Calculated properties

PBE gives the (11-20) surface plane of FeNi in R-3m (5.0 Å thick) a surface energy σ of 2.18 J/m². PBEsol gives the (110) surface of Fe5PtNi4 in P4/mmm (7.2 Å film) a surface energy σ of 2.61 J/m². LDA gives the (11-20) surface plane of ordered Ga0.5Al0.5As0.75Sb0.25 in R3m (10.4 Å thick) (remark: doubtful: it includes the strain energy of another functional's geometry) a surface energy σ of 0.74 J/m². PBE predicts that the (010) surface plane of Nb2WCN2 in Amm2 (4.4 Å thick) has a surface energy σ of 2.96 J/m². PBEsol gives the (11-20) surface plane of ordered Ga0.5Al0.5N in R3m (4.7 Å thick) a surface energy σ of 2.26 J/m². LDA predicts that the (001) surface plane of NaCl-type HfC (7.0 Å thick) (remark: doubtful: it includes the strain energy of another functional's geometry) has a surface energy σ of 2.16 J/m². When HfC (phase not stated) is measured, the mean surface energy is 1.825 J/m² (1773 K, multiphase equilibrium). PBE+rVV10L predicts that the (010) surface plane of ordered NbAs0.5P0.5 in Imm2 (5.1 Å thick) (remark: doubtful: it includes the strain energy of another functional's geometry) has a surface energy σ of 2.73 J/m². LDA gives the (11-20) surface of Y2ScInN4 in R3m (6.7 Å film) (remark: doubtful: it includes the strain energy of another functional's geometry) a surface energy σ of 2.29 J/m². PET-OMat-S (machine-learned potential) predicts that the (100) surface plane of Fe2InSb in P21 (5.0 Å thick) has a surface energy σ of 0.48 J/m². PET-MAD-S 1.6 (machine-learned potential) gives the (110) surface plane of KHg2 in Imma (4.3 Å thick) a surface energy σ of 0.34 J/m². LDA predicts that the (100) surface plane of TiNiSi2 in Pmn21 (7.6 Å thick) has a surface energy σ of 1.78 J/m². SevenNet-l3i5 (machine-learned potential) predicts that the (010) surface plane of ordered Ta0.5Nb0.5P in Cm (8.4 Å thick) has a surface energy σ of 2.39 J/m². PBEsol predicts that the (110) surface plane of BeZnO2 in I-42d (6.0 Å thick) has a surface energy σ of 1.24 J/m². MACE-MPA-0 (machine-learned potential) gives the (110) surface plane of Ru2CoNi in Pmmm (6.3 Å thick) a surface energy σ of 2.16 J/m². LDA gives the (010) surface of TiSi in Cmmm (12.5 Å film) (remark: doubtful: it includes the strain energy of another functional's geometry) a surface energy σ of 1.49 J/m². PBE gives the (001) surface plane of cubic ScN (4.5 Å thick) a surface energy σ of 1.16 J/m².